With DFT-HSE06, we obtain for Sc₂CaTe₃ (P3̄m1, #164) (remark: without LO-TO splitting) a highest Γ-point phonon frequency of 216 cm^-1.
Calculations on AsPO₂F₆ (P1̄, #2) with r²SCAN+D3(BJ) (remark: without LO-TO splitting) yield a highest Γ-point phonon frequency of 1204 cm^-1.
Calculations on WBa₂O₄ (I4/mmm, #139) with SevenNet-l3i5 (machine-learned potential) (remark: doubtful: it relaxed to a cell whose proportions differ from the given one's by over 8%; without LO-TO splitting) yield a highest Γ-point phonon frequency of 638 cm^-1.
Calculations on Co₂ZrP₂ (P3̄m1, #164) with DFT-PBEsol (remark: without LO-TO splitting) yield a highest Γ-point phonon frequency of 417 cm^-1.
With DFT-PBEsol, we obtain for AgCu2Pt (Ama2) (remark: without LO-TO splitting) a highest Γ-point phonon frequency of 229 cm^-1.
Calculations on Ga₄InP₅ (I4̄m2, #119) with DFT-r2SCAN (remark: without LO-TO splitting) yield a highest Γ-point phonon frequency of 381 cm^-1.
With DFT-r2SCAN, we obtain for MoWO₆ (R3m, #160) (-1% uniaxial strain along [0001]) (remark: without LO-TO splitting) a highest Γ-point phonon frequency of 1064 cm^-1.
With DFT-HSE06, we obtain for wurtz-stannite CdCu₂SiSe₄ (+2% uniaxial strain along [010]) (remark: without LO-TO splitting) a highest Γ-point phonon frequency of 425 cm^-1.
Calculations on ZnNiLu₂ (Fm3̄m, #225) with DFT-PBEsol (remark: without LO-TO splitting) yield a highest Γ-point phonon frequency of 158 cm^-1.
With DFT-r2SCAN, we obtain for IrCr₇ (I4/mmm, #139) (remark: doubtful; without LO-TO splitting) a highest Γ-point phonon frequency of 301 cm^-1.
With PET-OMat-S (machine-learned potential), we obtain for Al₃ZnY₄ (P4/mmm, #123) (remark: without LO-TO splitting) a highest Γ-point phonon frequency of 269 cm^-1.
With BEEF-vdW, we obtain for ThCu₂Br₆ (P3̄1m, #162) (remark: without LO-TO splitting) a highest Γ-point phonon frequency of 178 cm^-1.